Simulation summary

Fe$_{8}$Co$_{4}$NiPd$_{3}$ (space group Pmm2, orthorhombic)
functional: EAM (force field)
remark: doubtful: the cell and its end members may not have kept one structure
energy of mixing ΔE$_{mix}$ (reference states: Fe$_{2}$CoNi and Fe$_{2}$CoPd, both in space group Pmma): 22.16 meV per atom